Computed values

orthorhombic H5LaRh (space group Immm) | r2SCAN+rVV10 | plasma frequency ratio (largest/intermediate): 9.4
hexagonal B2Be2CaLu (space group P-6m2) | r2SCAN | volume per atom: 14 Å^3/atom
rhombohedral BaCl6Os (space group R-3m) | r2SCAN+rVV10 | calculated density: 4.44 g/cc | energy above the convex hull of competing phases: 18 meV/atom | cohesive energy of the solid: 3.85 eV atom⁻¹
LiCoTiO4 (space group Imma), start: r²SCAN | GW (G₀W₀@r2SCAN) | calculated band gap: 2.4 eV
cubic Cs2I6SbTl (space group Fm-3m) | HSE06 | volume per atom: 51 Å^3/atom
monoclinic BaITe (space group P2_1/c) | r2SCAN+rVV10 | volume per atom: 39 Å^3/atom
tetragonal BrLiMgS (space group P4/nmm) | LDA | TDDFT absorption depth at 30.4 nm: 225.0 nm | TDDFT absorption depth at 58.4 nm: 20.4 nm | TDDFT reflectance at 30.4 nm: 0.19 % | TDDFT reflectance at 58.4 nm: 5.8 % | attenuation length at λ = 30.4 nm normalized to its value at λ = 58.4 nm: 11.0
SrMg2N2 (space group P-3m1) | r2SCAN+rVV10 | electron effective mass m*: 0.48 mₑ
monoclinic HfK2Se3 (space group C2/m), gap: G0W0 | the Bethe-Salpeter equation (on r2SCAN's bands) | BSE binding energy of the lowest singlet exciton: 0.462 eV | energy spacing from the lowest singlet (S1) to the first bright excitonic state: 16 meV | E(first non-dark singlet) − E(S1): 16 meV | total oscillator strength per unit volume of the lowest-energy bright exciton: 1.32 per nm³ | oscillator strength of the first bright exciton along its strongest polarization direction: 4.0 per nm³
orthorhombic NNaO2 (space group Imm2) | r2SCAN | εs: 4 [experimental value: static permittivity 8 (single crystal, 300 K, largest value)]
LiScF4 (space group I41/a) | Boltzmann equation in r2SCAN | proportion of κL due to wave-like phonon tunnelling at room temperature (Boltzmann equation, r2SCAN): 17 % | Tr(κL)/3 (r2SCAN, T = 300 K): 5.15 W m-1 K-1 | ratio of maximum to minimum directional lattice thermal conductivity at room temperature from the Boltzmann transport equation with the r2SCAN functional: 1.03 | lowest directional κL at room temperature (r2SCAN, phonon BTE): 5.10 W m-1 K-1 | r2SCAN BTE mode-averaged phonon linewidth normalized by frequency at room temperature: 3.4 %
orthorhombic GeMg2O4 (space group Pnma) | HSE06 | net spin moment: 0.0 μB per atom
RbK2(TeO3)F (space group Cm) | r2SCAN | net spin moment: 0.0 μB per atom
orthorhombic As2K2Sn (space group Ibam) | r2SCAN+rVV10 | net spin moment: 0.0 μB per atom
orthorhombic PdS2 (space group Pbca) | HSE06 with spin-orbit coupling | ΔEg (smallest vertical gap minus band gap, HSE06 with SOC): 0.87 eV | Eg(HSE06) − Eg(HSE06+SOC): 0.00 eV
CuGaBr2Cl2 (space group C2) | r2SCAN+D4 | calculated density: 3.81 g/cc | energy above the convex hull of competing phases: 3 meV/atom